1. gaseous PtBr, name: platinum monobromide: ωB97M-V//ωB97X-D3(BJ) bromine 4p content of the orbital vacated by vertical electron removal 63 %, platinum 5d content of the orbital vacated by vertical electron removal 36 %, RMS radius of the orbital vacated by vertical ionization 1.7 Å
2. gaseous PtBr2(CO)2, name: dibromodicarbonylplatinum: ωB97M-V//ωB97X-D3(BJ) bromine 4p content of the orbital vacated by vertical electron removal 89 %, platinum 5d content of the orbital vacated by vertical electron removal 10 %, RMS radius of the orbital vacated by vertical ionization 2.1 Å